Calculated properties

- FrAgCu2Se2 (space group C2/m): GGA-PBEsol ε_∞ (isotropic average) 5.544, long-wavelength index of refraction (isotropic average) 2.355
- NaAlTe2 (space group R-3m): GGA-PBEsol (remark: doubtful) ε_∞ (isotropic average) 8.982, long-wavelength index of refraction (isotropic average) 2.997
- Cd2SnSiP4 (space group I-4), -2.4% biaxial strain in the (110) plane: GGA-PBEsol (remark: doubtful) ε_∞ (isotropic average) 11.75, long-wavelength index of refraction (isotropic average) 3.427
- KCd2InSe2S2 (space group Fmm2): r2SCAN+D3(BJ) ε_∞ (isotropic average) 5.408, long-wavelength index of refraction (isotropic average) 2.325
- Pb2HfO4 (space group P42/mbc), on the lattice of Sn2HfO4: GGA-PBEsol ε_∞ (isotropic average) 5.433, long-wavelength index of refraction (isotropic average) 2.331, optical birefringence (extraordinary minus ordinary) 0.032
- ScSnIO6 (space group P312), +2.4% biaxial strain in the (0001) plane: GGA-PBEsol (remark: doubtful) ε_∞ (isotropic average) 6.179, long-wavelength index of refraction (isotropic average) 2.486
- Ba2AlIn3O8 (space group P3): GGA-PBEsol ε_∞ (isotropic average) 3.839, long-wavelength index of refraction (isotropic average) 1.959, optical birefringence (extraordinary minus ordinary) -0.107
- Sr2OPo (space group P4/nmm): AM05 ε_∞ (isotropic average) 6.094, long-wavelength index of refraction (isotropic average) 2.469, optical birefringence (extraordinary minus ordinary) -0.165
- Na2AgAsSe4 (space group I-4): r2SCAN+D3(BJ) (remark: doubtful) ε_∞ (isotropic average) 6.558, long-wavelength index of refraction (isotropic average) 2.561
- monoclinic AlNbO4 (space group C2/m): GAM ε_∞ (isotropic average) 4.129, long-wavelength index of refraction (isotropic average) 2.032
- CsKLi2Sn2S4 (space group Cm): GGA-PBEsol ε_∞ (isotropic average) 5.291, long-wavelength index of refraction (isotropic average) 2.300
- SrGeF6 (space group R-3): DFT-LDA ε_∞ (isotropic average) 1.960, long-wavelength index of refraction (isotropic average) 1.400, optical birefringence (extraordinary minus ordinary) 0.005